Compound, Symmetry, Theory, Remark, Formation energy per atom [eV/atom]
monoclinic BaHfSb₂O₈, C2/m, DFT-PBEsol, doubtful: two programs disagree under PBEsol, -2.1
trigonal ZrSn₂S₅Se, P3m1, r2SCAN+D3(BJ), -, -1.0
trigonal RhPt₂Ge₂, P3̄m1, vdW-DF3-opt1, -, -0.3
monoclinic In₄AsP₃, Cm, SevenNet-0 (machine-learned potential), -, -0.2
tetragonal Pb₂C, I4̄m2, DFT-r2SCAN, -, 1.0
tetragonal Ni₂CrS₄, I4̄2m, rVV10, -, -0.6
tetragonal CaCu₂SiP, I4mm, DFT (LDA), -, -0.6
monoclinic WMoGe₄, C2/m, r2SCAN+SOC, -, 0.0
tetragonal InRh₂Si, P4/mmm, rSCAN, -, -0.6
CdHgZn2S4, R3m, MACE-MPA-0 (machine-learned potential), -, -0.6
rhombohedral TiZrSnSe₆, R3, r2SCAN+rVV10, -, -1.0
tetragonal MnTiNbAu, P4mm, rSCAN, doubtful: it includes the strain energy of another functional's geometry, -0.2
rhombohedral YNiCuZn, R3m, DFT-HSE06, -, -0.3
rhombohedral ScAuTe₂, R3m, DFT-r2SCAN, -, -0.9
monoclinic AcLaTl₂S₄, P2/m, DFT-HSE06, -, -1.7
AlIn2AuO6, P-1, DFT-HSE06, -, -1.5
orthorhombic Y₂Si₃, Imm2, DFT (LDA), -, -0.7
tetragonal KZn₄Sb₃, P4/mmm, DFT-HSE06, -, -0.2
tetragonal LuSi₂TaO₈, I4̄, DFT (LDA), doubtful: it includes the strain energy of another functional's geometry, -3.4
trigonal CsMgBiBr₆, P312, LAK, -, -1.5
rhombohedral Cs₄KH₅, R3̄m, SCAN+rVV10, -, -0.3
orthorhombic AlIn₃Sb₂Bi₂, Fmm2, DFT-r2SCAN, -, -0.1
Au10ZnAg, C2/m, r2SCAN+D3(BJ), -, -0.1
orthorhombic Mn₆Ga₂SnSi₃, Cmmm, DFT (LDA), doubtful: it includes the strain energy of another functional's geometry, -0.1
trigonal WReS₃Se, P3m1, rVV10, -, -0.5
orthorhombic B₅N₃Sb₂, Imm2, DFT (LDA), doubtful: it includes the strain energy of another functional's geometry, -0.3
SrRhNiGa2, I-4m2, DFT-r2SCAN, -, -0.6
TiCu3Ga4, P4/mmm, MS-PBEl, -, -0.2
tetragonal Hf₂RhZn, P4/mmm, DFT-PBEsol, -, -0.5
orthorhombic Zr₃Al, Pmmn, r2SCAN+D3(BJ), -, -0.3
trigonal KNaTeCl₆, P312, r2SCAN+D3(BJ)-ATM, -, -1.4
cubic Au₂In, Fd3̄m, r2SCAN+rVV10, -, 0.0